Simulation summary

hafnium diboride (HfB$_{2}$) (No. 191), niobium diffusing interstitially by RPBE on r2SCAN geometries (remark: not checked against measurements) => migration energy in the (001) plane 1.69 eV, barrier to long-range 3D migration 1.95 eV, energy of the true interstitial relative to the lowest-energy configuration, in which it occupies a host site 0.40 eV, activation energy for migration as a true interstitial, with no stop on a host atom's site 1.52 eV
AuAl2 (Fm-3m), Li migration by the vacancy mechanism, on Al's site, paired with a vacancy of Al by optB86b-vdW on r2SCAN geometries (remark: the same calculation in r2SCAN missed its lab check) => diffusion activation energy at constant vacancy concentration 0.90 eV
Si2N2O on Si(001), Si atom (bonded to 2 O at 1.58 to 1.66 Å and 2 N at 1.72 to 1.87 Å; 2.5 Å from the defect's centre; 1.4 Å into the amorphous Si2N2O from the interface) at a Si dangling bond (backed by two N and one O) (charge +1; 3.6 Å into the amorphous Si2N2O from the interface) in a stack by PBEsol ΔSCF on HSE06 geometries (remark: atoms' shifts narrowly missed their lab check; one small model of the interface; the frozen core made Si's shifts 12% too large in test molecules; includes this model's interface dipole) => Si 2p CLS vs. the average BE inside defect-free Si 3.94 eV, initial-state component of the Si 2p binding-energy shift, referenced to the average peak position inside the pristine silicon 2.60 eV, Si 2p final-state shift, referenced to the mean peak position in the interior of the pristine Si 1.34 eV
Br-capped Si(100)-(2×1) dimer surface, one Br per dimer atom, after F substitution of 1.7 Br per square nanometre, removal of one surface atom as SiF2(g), 1.18 nm² slab cell by r2SCAN+rVV10 (remark: not checked against measurements; an upper bound) => energy of removal at the most favourable site found, using surface ligands where any are needed 4.92 eV
freestanding (001)-oriented antipolar Pbca ZrO$_{2}$ thin film with a thickness of 6 cation layers, (hkl) on the 10.1 × 5.3 × 5.1 Å cell, no adsorbates, 1 Al replacing Zr plus 1 H interstitial per 53 Å² in-plane cell, dopants in the outermost cation plane by r2SCAN+rVV10 (remark: not checked against measurements) => Al doping energy ΔE with uptake of corundum Al2O3 and H$_{2}$O and release of m-ZrO$_{2}$ -0.824 eV per Al, change in the vacuum level difference across the slab relative to the undoped slab (surface closer to the dopants minus surface farther away) 0.00 eV
AlH(CH$_{3}$)$_{2}$ adsorbed on I-precovered (5.7 nm⁻²) Al-terminated Al$_{3}$Ta(110), slab cell with a surface area of 1.4 nm² by optB88-vdW//rev-vdW-DF2 (remark: the same calculation in rev-vdW-DF2 missed its lab check on clean surfaces; an adsorbed state may be short-lived; it binds differently on the clean surface) => ΔΔE_ads vs. clean surface (positive = weaker binding) 0.11 eV
Al(acac)(CH3)2 adsorbed on Al/Cu-terminated η2-CuAl(001) (axes b < c < a), acac: acetylacetonate by detailed balance with unit sticking on rev-vdW-DF2 (remark: this method missed its lab check on binding energies) => lg(k$_{des}$/s⁻¹) at T = 200 °C -2.8, lg(k$_{des}$/s⁻¹) at T = 300 °C 1.2, lg(k$_{des}$/s⁻¹) at T = 400 °C 4.0
β-gallium oxide (No. 12), vacancy–nitrogen complex (V$_{Ga}$–N$_{O}$), with the Ga site 4-coordinated by O (⟨d⟩ = 1.84 Å) and the O site 3-coordinated by Ga (⟨d⟩ = 1.87 Å), net spin moment 1 μ_B at q = -1, 0 μ_B at q = -2, q = -1 metastable by r²SCAN (remark: one charge is never the lowest (negative U); the host also self-traps holes; from an extrapolated curve; such barriers missed their lab check, and real ones can be far lower) => classical hole capture barrier at charge -2 from the configuration coordinate diagram 0.02 eV, Marcus barrier height for hole trapping at the defect with charge -2 0.00 eV
H interstitial near the 4H-SiC(11$\bar{2}$0)/nitrided SiO$_{2}$ interface, d = 2.3 Å from interface 1 into a-SiO$_{2}$, bonding: 1 N (q = +1), 1 Si (q = -1) by HISS (remark: one site in one model; shallow levels aren't counted; its depth differs with its charge) => lowest-formation-energy charge state with the Fermi level at the valence band edge of 4H-SiC 1 e, equilibrium charge state at E$_{F}$ = E$_{C}$ in 4H-SiC -1 e
dissociation of adsorbed N$_{2}$H$_{4}$ into adsorbed NH$_{2}$NH and H on Mo(321) with 2.4 preadsorbed Cp ligands per nm², slab cell with a surface area of 1.67 nm² by optB88-vdW//rev-vdW-DF2 (remark: the same calculation in rev-vdW-DF2 missed its lab check on clean surfaces' barriers; the layer has a lower arrangement that the search missed; any barrier to entering the layer is left out) => transition-state energy relative to the gas-phase reactant -1.12 eV
amorphous ternary oxide containing gallium and zinc in a mole ratio of 1 to 5, O atom (of a hydroxyl; neighbours Zn at 1.97 Å (which has 4 O), Zn at 2.04 Å (4 O), Zn at 2.12 Å (5 O); H at 0.987 Å; 0.99 Å from the defect) at interstitial H (charge +1; as a hydroxyl; nearest metals Zn at 2.4 Å, Zn at 2.4 Å, Zn at 2.5 Å, Zn at 2.5 Å and Zn at 2.7 Å) by r2SCAN ΔSCF (remark: a learned potential made the glass; without the cell's charged background, about 0.2 eV higher per unit of positive charge) => core-electron binding energy shift ΔCEBE of O 1s from the O mean in the defect-free film 1.29 eV
hydroxylated (001) surface of anatase TiO$_{2}$ with 4.7 terminal OH groups per nm², Ti atom (in F2HOTi; bonded to 2 F and O, and to 2 O of the surface) of the adsorbed product of the step O-TiF3* + H2O → O-TiF2(OH)* + HF (earlier: TiF4 binds at O-H and loses F as HF), adsorbate coverage of 0.78 per nm² by PBEsol ΔSCF on r2SCAN+rVV10 geometries (remark: its lab check passed, but had no case like this; the real surface's full reconstruction is left out; its calibration, in a metal, may not carry over; the product may have lower forms; less sure, as electrons probably drifted into a level that the hole pulls down; less sure for a transition metal in a compound) => Ti 2p3/2 core ionization energy (relative to the vacuum level of the surface with no adsorbate, calibrated using one experimental peak) 463.40 eV